First-principles data

MoTe₄W (space group No. 8), two-dimensional structure, 1 monolayer / r²SCAN+rVV10 / formation energy per atom: -0.11 eV atom⁻¹
As₅Nb₈P₃ (space group No. 1) / PET-OMAD-S (machine-learned potential) / formation energy per atom: -0.86 eV atom⁻¹
Si₄Ti₃V (space group No. 47) / r²SCAN (remark: doubtful: it includes the strain energy of another functional's geometry) / formation energy per atom: -0.46 eV atom⁻¹
AlGa₂SSe₂, two-dimensional structure / PET-OMat-S (machine-learned potential) / formation energy per atom: -0.66 eV atom⁻¹
As₃GaIn₄Sb₂ (space group No. 8) / GGA-PBEsol / formation energy per atom: -0.14 eV atom⁻¹
Pt2SSe2Te (space group P3m1), sheet, 1 layer / PBE+D3(BJ) / formation energy per atom: -0.26 eV atom⁻¹
GaNPSc (space group No. 119) / WC (remark: doubtful: it includes the strain energy of another functional's geometry) / formation energy per atom: -0.78 eV atom⁻¹
BaRhAgAs2 (space group I-4m2) / PET-MAD-S 1.6 (machine-learned potential) / formation energy per atom: -0.61 eV atom⁻¹
Ge₂S₄Se₄SiSn (space group No. 6) / r²SCAN (remark: doubtful: it includes the strain energy of another functional's geometry) / formation energy per atom: -0.28 eV atom⁻¹
Ge₂NiPd₃Si₂ (space group No. 6) / RPBE / formation energy per atom: -0.36 eV atom⁻¹
Hg7S2Te5 (space group Cm) / LDA / formation energy per atom: -0.15 eV atom⁻¹
CGa₄O₄ (space group No. 36) / GGA-PBE (remark: doubtful: it includes the strain energy of another functional's geometry) / formation energy per atom: -1.31 eV atom⁻¹
CdPb₃Se₃Sn₂Te₃ (space group No. 38) / r²SCAN (remark: doubtful: it includes the strain energy of another functional's geometry) / formation energy per atom: -0.47 eV atom⁻¹
B₆O (space group No. 166) / WC (remark: doubtful: it includes the strain energy of another functional's geometry) / formation energy per atom: -0.72 eV atom⁻¹
CN₃Nb₂Ti₂ (space group No. 139) / GGA-PBEsol / formation energy per atom: -1.40 eV atom⁻¹
Rb2Pt3S4 (space group Fmmm) / GGA-PBEsol / formation energy per atom: -0.74 eV atom⁻¹